Simulation summary

Calculations on Cs2BrCl in Fm-3m with r2SCAN yield a CBM effective mass of 0.34 m0.

With PBE, we obtain for the neutral V$_{Hf}$ defect in cubic HfSiO$_{4}$ (hafnium silicate) in F$\bar{4}$3m (24 atoms per supercell) a calculated widest band gap in the vicinity of the Fermi level of 3.733 eV and a calculated energy gap between occupied and unoccupied states of 0.512 eV. In experiments on undoped HfSiO4 (amorphous), the band gap is 6.0 eV.